rhombohedral Ba3 In1 S6 Tb1 (space group R3̄c, #167) / r²SCAN+rVV10 / m* of holes parallel to the (001) plane 1.8 m₀ / c-axis hole effective mass 1.8 m₀
monoclinic Au1 Hg1 K1 S2 (space group P2/c, #13) / r²SCAN+rVV10 / mh* (⊥ bc plane) 0.73 m₀ / hole effective mass along [010] 0.77 m₀ / c-axis hole effective mass 1.2 m₀
monoclinic Np1 O4 Ta1 (space group P2/c, #13) / r²SCAN / hole mass mh at 20 degrees from [101̄] 7.2 m₀ / hole mass mh at 18 degrees from [101] 10 m₀
tetragonal At1 Ca1 H1 (space group P4/nmm, #129) / r²SCAN+rVV10 / m* of holes parallel to the (001) plane 1.9 m₀ / c-axis hole effective mass 0.29 m₀
rhombohedral Ni2 O12 S3 (space group R3̄, #148) / r²SCAN+U / m* of holes parallel to the (001) plane 9.4 m₀ / c-axis hole effective mass 5.7 m₀
trigonal Mo3 Se2 Te4 (space group P3m1, #156) / r²SCAN+rVV10 / m* of holes parallel to the (001) plane 0.86 m₀
tetragonal Nb1 O4 Si1 (space group I4₁/amd, #141) / r²SCAN / m* of holes parallel to the (001) plane 1.3 m₀ / c-axis hole effective mass 3.5 m₀
trigonal At3 Fr2 Rb1 (space group P3̄m1, #164) / r²SCAN+rVV10 / m* of holes parallel to the (001) plane 2.7 m₀ / c-axis hole effective mass 3.1 m₀